Computed values

Br1 Te2 Tl5 in I4/mcm, No. 140; r²SCAN+rVV10; magnetic moment 0.00 Bohr magnetons per atom
Cl2 O8 W3 in P6, No. 168; r2SCAN meta-GGA; magnetic moment 0.00 Bohr magnetons per atom
Na2 O3 V1 in Pnma, No. 62; r²SCAN+U (remark: the magnetic order is undecided); magnetic moment 0.17 Bohr magnetons per atom
ordered In₀.₇₅Al₀.₂₅N in Pmn2₁, No. 31; r2SCAN meta-GGA; magnetic moment 0.00 Bohr magnetons per atom
defect chalcopyrite CdGa₂Te₄; rev-vdW-DF2; magnetic moment 0.00 Bohr magnetons per atom
Mn1 Sn2 Te3 in P4/nmm, No. 129; r²SCAN+rVV10; magnetic moment 0.00 Bohr magnetons per atom
CaMgF4 in I41/a; r2SCAN meta-GGA; magnetic moment 0.00 Bohr magnetons per atom
Lu2 Mn2 O5 in Cmcm, No. 63; r²SCAN+U; magnetic moment 0.00 Bohr magnetons per atom
Ni2ZrSb in P63/mmc; DFT (PBE); magnetic moment 0.00 Bohr magnetons per atom
Ba1 O6 Pa2 in P-31m, No. 162; r2SCAN meta-GGA; magnetic moment 0.00 Bohr magnetons per atom
Al2 Hf3 Pt3 in P6₃/mcm, No. 193; r2SCAN meta-GGA; magnetic moment 0.00 Bohr magnetons per atom
F6 O2 Pt1 in P-1, No. 2; r2SCAN meta-GGA; magnetic moment 0.00 Bohr magnetons per atom
NaAg2MnCl6 in C2/m; r²SCAN+U+rVV10 (remark: the magnetic order is undecided); magnetic moment 0.40 Bohr magnetons per atom
ZrSiSb in I4/mmm; r2SCAN meta-GGA; magnetic moment 0.00 Bohr magnetons per atom
Be22 Re1 in Fd-3m, No. 227; r2SCAN meta-GGA; magnetic moment 0.00 Bohr magnetons per atom
K3 Nb1 O10 Sc4 in P1, No. 1; r²SCAN+rVV10; magnetic moment 0.00 Bohr magnetons per atom
KAgF5 in P21; r2SCAN meta-GGA; magnetic moment 0.00 Bohr magnetons per atom
Li3Ni2O2F3 in I4/mmm; r²SCAN+U; magnetic moment 0.00 Bohr magnetons per atom
Bi1 Mn4 O12 Se3 in P1, No. 1; r2SCAN meta-GGA; magnetic moment 0.45 Bohr magnetons per atom
Au1 Cs1 O2 in I-42d, No. 122; r2SCAN meta-GGA; magnetic moment 0.00 Bohr magnetons per atom
Ni5 O8 in R-3m, No. 166; r²SCAN+U; magnetic moment 0.00 Bohr magnetons per atom
Mn7Be4Si10 in I4/mmm; DFT (PBEsol) (remark: the magnetic order is undecided); magnetic moment 0.05 Bohr magnetons per atom
As1 Rb1 Zn1 in P6₃/mmc, No. 194; r²SCAN+rVV10; magnetic moment 0.00 Bohr magnetons per atom
As2 Mn4 Zr1 in P4₂/mnm, No. 136; DFT (PBEsol); magnetic moment 0.00 Bohr magnetons per atom
Cl2 O2 U1 in I4/mmm, No. 139; r2SCAN meta-GGA; magnetic moment 0.00 Bohr magnetons per atom
Ag4 Gd1 Ge2 in Cmmm, No. 65; r2SCAN meta-GGA; magnetic moment 0.00 Bohr magnetons per atom
Cl4 Cs1 Sc1 in P-62m, No. 189; r²SCAN+rVV10; magnetic moment 0.00 Bohr magnetons per atom
Mn3 Te4 Zn1 in I-42m, No. 121; r²SCAN+rVV10; magnetic moment 0.00 Bohr magnetons per atom
Cr1 Ni1 S2 in P-3m1, No. 164; r2SCAN meta-GGA; magnetic moment 0.50 Bohr magnetons per atom
Co1 F6 Mg1 Mn1 in Pnc2, No. 30; r²SCAN+U; magnetic moment 0.00 Bohr magnetons per atom
Co2Ni in Pnma; r2SCAN meta-GGA; magnetic moment 1.46 Bohr magnetons per atom
Ga2 Mg1 Zr3 in Pmma, No. 51; r2SCAN meta-GGA; magnetic moment 0.00 Bohr magnetons per atom